Calculated properties

rev-vdW-DF2 with HSE06 band edges run on ordered Mg0.125Zn0.875Se (F-43m, no. 216), Mn_i, an ordered alloy, with the pure elements as reservoirs (remark: a lower state may be missing; not checked against measurements) finished: formation energy for EF in the middle of the band gap = 1.62 eV, preferred defect charge q with the electron chemical potential at mid-gap = 2 e
rev-vdW-DF2 with HSE06 band edges run on 2H-MoSe2, Rh_Mo, with the pure elements as reservoirs (remark: not checked against measurements) finished: formation energy for EF in the middle of the band gap = 2.91 eV, preferred defect charge q with the electron chemical potential at mid-gap = 0.00 e
hybrid DFT (HSE06) run on rhombohedral MoS2, Br_S, on the 3a site with 3 Mo neighbours at a mean 2.40 Å, with the pure elements as reservoirs (remark: not checked against measurements) finished: formation energy for EF in the middle of the band gap = 1.58 eV, preferred defect charge q with the electron chemical potential at mid-gap = 1 e, defect formation energy ΔHD,q (q = +1, EF = EV) = 0.93 eV, defect formation energy ΔHD,q (q = 0, EF = EV) = 1.80 eV, defect formation energy ΔHD,q (q = -1, EF = EV) = 3.06 eV
r2SCAN+rVV10 with HSE06 band edges run on Bi3SbTe6 (R-3m, no. 166), P_i, an ordered alloy, with the pure elements as reservoirs (remark: a lower state may be missing; not checked against measurements) finished: formation energy for EF in the middle of the band gap = 2.08 eV, preferred defect charge q with the electron chemical potential at mid-gap = 1 e
rev-vdW-DF2 with HSE06 band edges run on ZrSiO4 (I41/amd), Sr on Zr's site, with the pure elements as reservoirs (remark: not checked against measurements) finished: formation energy for EF in the middle of the band gap = 4.36 eV, preferred defect charge q with the electron chemical potential at mid-gap = -2 e
r2SCAN with HSE06 band edges run on ordered Ga0.75Al0.25P (P-43m, no. 215), Ta_Ga, an ordered alloy, with the pure elements as reservoirs (remark: not checked against measurements) finished: formation energy for EF in the middle of the band gap = 2.10 eV, preferred defect charge q with the electron chemical potential at mid-gap = 0.00 e
r2SCAN with HSE06 band edges run on ordered Mg0.5Zn0.5O (Pmc21, no. 26), Si_O, an ordered alloy, on the 2a site with 2 Mg + 2 Zn neighbours at a mean 1.98 Å, with the pure elements as reservoirs (remark: an unsure finite-size correction; not checked against measurements) finished: formation energy for EF in the middle of the band gap = 3.27 eV, preferred defect charge q with the electron chemical potential at mid-gap = 4 e
rev-vdW-DF2 with HSE06 band edges run on ordered In0.25Al0.75P (P-43m, no. 215), Ca_In, an ordered alloy, with the pure elements as reservoirs (remark: not checked against measurements) finished: formation energy for EF in the middle of the band gap = -0.04 eV, preferred defect charge q with the electron chemical potential at mid-gap = -1 e
hybrid DFT (HSE06) run on BiSbTe3 (P2/m, no. 10), Cl_i, an ordered alloy, with the pure elements as reservoirs (remark: an unsure finite-size correction; a lower state may be missing; not checked against measurements) finished: formation energy for EF in the middle of the band gap = 0.47 eV, preferred defect charge q with the electron chemical potential at mid-gap = -1 e, defect formation energy ΔHD,q (q = +1, EF = EV) = 0.25 eV, defect formation energy ΔHD,q (q = -1, EF = EV) = 0.79 eV
r2SCAN+rVV10 with HSE06 band edges run on galena (PbS) (Fm-3m, no. 225), Li_i, with the pure elements as reservoirs (remark: a lower state may be missing; not checked against measurements) finished: formation energy for EF in the middle of the band gap = -0.83 eV, preferred defect charge q with the electron chemical potential at mid-gap = 1 e
r2SCAN with HSE06 band edges run on YAG (Y3Al5O12) (Ia-3d, no. 230), Sr_Al, on the 16a site with 6 O neighbours at a mean 1.92 Å, with the pure elements as reservoirs (remark: not converged with the cell's size; not checked against measurements) finished: formation energy for EF in the middle of the band gap = 3.96 eV, preferred defect charge q with the electron chemical potential at mid-gap = -1 e
r2SCAN+rVV10 with HSE06 band edges run on ordered Mg0.5Zn0.5Se (P-4m2, no. 115), Gd_Zn, an ordered alloy, with the pure elements as reservoirs (remark: the guest's 4f shell is frozen; not checked against measurements) finished: formation energy for EF in the middle of the band gap = -2.13 eV, preferred defect charge q with the electron chemical potential at mid-gap = 1 e
hybrid DFT (HSE06) run on Ge4SeS3 (P-1), Er on Ge's site, an ordered alloy, on the 2i site with 3 S neighbours at a mean 2.44 Å, with the pure elements as reservoirs (remark: the guest's 4f shell is frozen; not checked against measurements) finished: formation energy for EF in the middle of the band gap = -3.73 eV, preferred defect charge q with the electron chemical potential at mid-gap = 1 e, defect formation energy ΔHD,q (q = +1, EF = EV) = -4.55 eV
r2SCAN with HSE06 band edges run on ordered Mg0.25Zn0.75Se (P-43m, no. 215), Ag_Mg, an ordered alloy, with the pure elements as reservoirs (remark: not checked against measurements) finished: formation energy for EF in the middle of the band gap = 3.03 eV, preferred defect charge q with the electron chemical potential at mid-gap = -1 e
hybrid DFT (HSE06) run on ordered Hf0.5Zr0.5O2 (P-1, no. 2), Be_Hf, an ordered alloy, with the pure elements as reservoirs (remark: a hybrid suits this metal reservoir poorly; not checked against measurements) finished: formation energy for EF in the middle of the band gap = 5.84 eV, preferred defect charge q with the electron chemical potential at mid-gap = -2 e, defect formation energy ΔHD,q (q = -2, EF = EV) = 11.29 eV
rev-vdW-DF2 with HSE06 band edges run on ordered In0.5Al0.5P (P-4m2, no. 115), As_i, with the pure elements as reservoirs (remark: a lower state may be missing; not checked against measurements) finished: formation energy for EF in the middle of the band gap = 3.12 eV, preferred defect charge q with the electron chemical potential at mid-gap = 0.00 e
r2SCAN with HSE06 band edges run on Si2CN4 (Aea2, no. 41), Ti_i, with the pure elements as reservoirs (remark: a lower state may be missing; not checked against measurements) finished: formation energy for EF in the middle of the band gap = 0.67 eV, preferred defect charge q with the electron chemical potential at mid-gap = 0.00 e
hybrid DFT (HSE06) run on GaAlSb2 (P-4m2), Ba on Ga's site, an ordered alloy, with the pure elements as reservoirs (remark: not checked against measurements) finished: formation energy for EF in the middle of the band gap = 0.93 eV, preferred defect charge q with the electron chemical potential at mid-gap = -1 e, defect formation energy ΔHD,q (q = 0, EF = EV) = 1.13 eV, defect formation energy ΔHD,q (q = -1, EF = EV) = 1.47 eV